With vdW-DF-C09, we obtain for the neutral point defect V_Sn in a sheet of Sn2HfF8 (tin hafnium fluoride) (supercell of 33 atoms) an IP of 7.31 eV.

With HSEsol, we obtain for the point defect P_S in Na2BeS2 (sodium beryllium sulfide) in C2/c (substituted fraction x = 1/12) a theoretical largest energy gap near the Fermi level of 2.404 eV, a theoretical energy gap between occupied and unoccupied states of 1.472 eV, a cell spin magnetic moment of 1 μB and a maximum site-projected spin moment of 0.326 μB.